DFT results

| formula | space group | functional | remark | alloy formation enthalpy from the R-3m parent compounds TlAsTe2 and TlSbTe2 [meV per atom] |
|---|---|---|---|---|
| Tl3Sb2AsTe6 | C2/m, #12 | Hartree-Fock | doubtful: it includes the strain energy of another functional's geometry | 4.874 |
| Tl3SbAs2Te6 | C2/m, #12 | SOGGA | - | 4.656 |